Computed values

- orthorhombic ZrAl [No. 63], stoichiometric composition: r2SCAN + transition-state theory with r2SCAN vibrations (remark: this method missed its lab check on diffusion in compounds; a lower path may exist) activation energy for net-transport (not tracer) diffusion of Zr along the a axis at 300 °C 4.66 eV, log10 D_Zr (cm²/s) at 100 °C, ∥ a, net transport, not tracer -63.7, log10 D_Zr (cm²/s) at 300 °C, ∥ a, net transport, not tracer -41.8, log10 D_Zr (cm²/s) at 400 °C, ∥ a, net transport, not tracer -35.7, D0 of Zr along the a axis for net transport (not tracer diffusion) 0.2 cm²/s, Va of D_Zr parallel to the a-axis (net-transport diffusivity, not tracer) 0.97 atomic volumes